DFT results

NiCl2 (space group Fm-3m) by MACE-MPA-0 (machine-learned potential) (remark: doubtful: it includes the strain energy of another functional's geometry) => ΔEf -0.15 eV/atom; vs observed: NiCl2 (trigonal, R-3m): formation enthalpy -305 kJ/mol (298 K)
GeBi2S2Te2, free-standing 2D crystal, uniaxial strain of +3.2% in the sheet plane, transverse to the shortest primitive vector, no Poisson relaxation by HSE06 hybrid DFT => calculated VBM–CBM gap 1.16 eV
Bi2Sb2Se3STe2 (space group R3m) by PBEsol+D3(BJ) => orientationally averaged effective hole mass (harmonic average) 0.134 m₀
smithsonite (ZnCO3) (space group R-3c), -3% biaxial strain in the (10-10) plane, other dimensions held by PET-OMat-S (machine-learned potential) => strain-induced change in total energy 16.10 meV atom⁻¹, average in-plane stress (tensile positive) -9.381 GPa